Computed values

Compound, Symmetry, Method, Result
scheelite-type silver metaperiodate, -, DFT-r2SCAN, conduction-band effective mass parallel to the ab plane 0.37 mₑ; m_e* along c 0.40 mₑ
CmTiO3Cl, C2/m, DFT-r2SCAN, electron mass parallel to the b-axis 3.0 mₑ; electron mass parallel to the a-axis 26 mₑ
F4PdRb2, P4/mmm, DFT-r2SCAN, conduction-band effective mass parallel to the ab plane 3.3 mₑ
Rb2Hg2UBr6, C2/m, r2SCAN+rVV10, m_e* at 11° from [101] 16 mₑ